Simulation summary

K2Mg5Sn3 (space group I4/mmm), Au-for-Mg substitution (14-fold site), with 20% gold by DFT-PBEsol → density of states within about 0.4 eV of the Fermi level 0.403 states/eV per atom
zinc-blende ZnS (space group F-43m), N-for-S substitution, with 25% nitrogen by PW91 (remark: doubtful) → net spin moment of the cell 0.248 μB, largest spin moment on one atom 0.042 μB
PdTe2 (space group Pa-3), (001) surface, 9.8 Å film by DFT-PBE → work function 4.48 eV
Ta2Nb4CN2 (space group C2) by DFT-PBE → lattice constant a 5.344 Å, lattice constant b 9.262 Å, lattice constant c 4.962 Å, β of the conventional cell 90.18 °
PbBr2 (space group Cmce), nanosheet, 3 ML by DFT (LDA) → electron affinity 4.68 eV
In2GaAlO6 (space group R3), Hg substituting for Al, 1 in 4 by DFT-PBE → net spin moment of the cell 0.999 μB, largest spin moment on one atom 0.121 μB
VMoCo4 (space group C2/m) by WC → density of states within about 0.4 eV of the Fermi level 1.355 states/eV per atom, spin polarisation near the Fermi level -31.86 %, largest spin moment on one atom 0.915 μB
Fe3Ni2 (space group R-3m), (0001) surface plane, t_film = 12.3 Å by DFT-PBE → work function 3.80 eV
ZrC, thin (001)-oriented layer, approximately 9 Å thick, with Hf on the outermost Zr sites by DFT-PBEsol → work function 4.13 eV
vacancy-ordered double perovskite K2PtBr6, (111) surface plane, t_film = 12.2 Å by HSE06@PBE → computed smallest direct gap 2.394 eV
Sb2Te2S, nanosheet by DFT (LDA) → energy of mixing from Sb2Te3 and Sb2S3 as such sheets 21.75 meV/atom
ZnCd3Se2S2 (space group Pm) by PET-OMat-S (machine-learned potential) → energy of formation -0.64 eV per atom
InGa2P3 (space group Imm2), (010) surface plane, t_film = 17.7 Å by HSE06@PBE → computed band gap 1.49 eV
α-Fe, (001) surface plane, t_film = 9.9 Å by DFT-PBE → mean distance to the nearest neighbour 2.453 Å, distance between the film's outermost nuclei 8.575 Å, shortest distance between two atoms 2.445 Å
InGaNAs (space group Pmc21) by DFT-PBEsol → mean distance from Ga to its 2 nearest neighbours 2.036 Å
HfZr5N6 (space group Pmmm) by DFT-PBEsol → density of states within about 0.4 eV of the Fermi level 0.307 states/eV per atom
NbSb3O10 (space group Cm) by DFT-PBEsol → volume 14.1 Å³ per atom
In3P2Sb (space group C222) by BLYP (remark: doubtful: it includes the strain energy of another functional's geometry) → energy of formation -0.20 eV per atom
Au2AgSn (space group P-6m2) by DFT (LDA) → elastic constant C44 35.92 GPa
FeMn (space group P4/mmm), (101) surface plane, t_film = 7.9 Å by DFT-PBEsol (remark: doubtful) → density of states within about 0.2 eV of the Fermi level 1.401 states/eV per atom
Fe3Al, thin (110)-oriented layer, approximately 8 Å thick, with Ru on the outermost Fe sites by DFT-PBE → net moment 0.93 μB per atom
GeS2, neutral Ge-on-S antisite in a sheet, 36-atom cell, S-rich by SevenNet-0 (machine-learned potential) → defect formation energy 1.57 eV
Mo4SSe5Te2 (space group Pm), neutral Se-on-Te antisite (site 2 of 2), 24-atom cell, from the pure elements by PBE+D3(BJ) → defect formation energy -0.76 eV
Pt3Au2Cu (space group C2/m), (100) surface, 17.0 Å film by DFT-PBE → work function 5.24 eV